Computed values

According to PBEsol, the (10-10) surface of CsZrBr3 in P63/mmc (13.8 Å film) has a surface energy of 0.1 J/m².

At the PBE level, a (110) slab of NbMnN in I4₁md, no. 109 (6.0 Å thick) (remark: doubtful) shows a largest spin moment on one atom of 2.163 μB.

At the vdW-DF-cx level, a (101̄0) slab of VMoC₂ in R3̄m, no. 166 (5.2 Å thick) shows a work function of 4.3 eV.

According to PET-OMat-S (machine-learned potential), Mg(Ti) in Ta₃TiC₄ in P4/mmm, no. 123 (substitution level 1/4) has a substitution energy of 2.8 eV.

At the PBE level, the (001) surface of V4GaS8 in F-43m (14.6 Å film) shows a work function of 5.1 eV.

At the r2SCAN+D3(BJ) level, V(In)× in InGa₃S₄ in P3m1, no. 156 (32-site supercell) (remark: doubtful: the moment doesn't fit the electron count, so bands are partly filled on this k-mesh) shows a net spin moment of the cell of 0.778 μB and a largest spin moment on one atom of 0.177 μB.

At the PET-OMAD-S (machine-learned potential) level, V(Al)× in CaAlAs in P3m1, no. 156 (27-atom simulation cell, with respect to the elemental phases) shows a defect formation energy of 0.1 eV.

At the LDA level, Si₅Ge₂C in P4̄2m, no. 111 shows a volume of 17 Å³ per atom.

At the PET-OMat-S (machine-learned potential) level, a (101̄0) slab of Cs₂MgCdBr₆ in P3̄m1, no. 164 (19.7 Å thick) shows a surface energy of 0.1 J/m².

According to PET-MAD-S 1.6 (machine-learned potential), a (101̄0) slab of TaSiC₂ in P6₃mc, no. 186 (11.1 Å thick) has a surface energy of 1.8 J/m².

According to LAK, V(Al)× (site 2 of 2) in Al₃Sn in I4/mmm, no. 139 (32-atom host supercell, Al-rich regime) (remark: doubtful: it includes the strain energy of another functional's geometry) has a defect formation energy of -0.2 eV.

According to WC, F(O) (site 4 of 5) in AlPb₂TaO₆ in Pmm2, no. 25 (doped with 16.7% fluorine) has a theoretical widest gap near the Fermi level of 1.617 eV and a theoretical gap between filled and empty levels of 0.000 eV.

At the PBE level, Ba2Ca2TiRuO8 in Amm2 shows a density of 5.259 g/cm³, a mean distance to the nearest neighbour of 2.130 Å, a lattice constant a of 5.611 Å, a lattice constant b of 5.609 Å, a lattice constant c of 12.68 Å and a mean distance from Ru to its 6 nearest neighbours of 2.007 Å.

At the PBE level, In(Bi)× in InGaAsBi in Pmm2, no. 25 (32-atom supercell at +2.4% (100) epitaxial strain, {100} in tetragonal indexing) shows a mean outward shift of the defect site's first shell of neighbours of -0.086 Å and a largest shift of a host atom of 0.384 Å.

According to HSE06@PBE, a 2D sheet of SnGeSSe in P2₁/m, no. 11 (2-layer) (remark: doubtful: the k-points may have missed a band edge, or a crossing of bands) has a theoretical band gap of 1.3 eV.

According to LDA, a (100) slab of TiSi in Cmmm, no. 65 (7.2 Å thick) has a work function of 4.2 eV.

At the PBE+rVV10L level, Ag₃Cu₃Sn₂ in Pm, no. 6 shows a density of states within about 0.4 eV of the Fermi level of 0.241 states/eV per atom.

At the PBEsol level, a 2D sheet of 1T-PtSe₂ (2-layer) shows an electron affinity of 4.6 eV.

According to PBE, Nb in Im3̄m, no. 229 has a lattice constant a of 3.305 Å, a density of 8.550 g/cm³, a mean distance to the nearest neighbour of 2.862 Å and a mean distance from Nb to its 8 nearest neighbours of 2.862 Å. In the lab, it shows a = 3.3 Å (293 K, X-ray diffraction) and a density of 8.57 g/cm³ (cubic, 298 K).

According to MACE-MPA-0 (machine-learned potential), HfTi5N6 in C2/m has a shear modulus (Hill average) of 150.4 GPa and a Young's modulus (Hill average) of 376.2 GPa.

According to PBE0@PBE, AuBr in P4₂/ncm, no. 138 has a theoretical band gap of 3.2 eV.

At the optB88-vdW level, a (110) slab of rock-salt ZrN in Fm3̄m, no. 225 (11.4 Å thick) shows a density of states within about 0.2 eV of the Fermi level of 0.429 states/eV per atom.

According to LDA, Ge₃C in P3m1, no. 156 has a lattice constant a of 3.577 Å, a lattice constant c of 12.00 Å, a density of 5.744 g/cm³, a mean distance to the nearest neighbour of 2.126 Å and a shortest distance between two atoms of 1.974 Å.

At the PBE level, a (100) slab of MnFeGaBi in Pmn2₁, no. 31 (6.2 Å thick) shows a density of states within about 0.2 eV of the Fermi level of 0.697 states/eV per atom, a spin polarisation near the Fermi level of -33.90 % and a largest spin moment on one atom of 3.211 μB.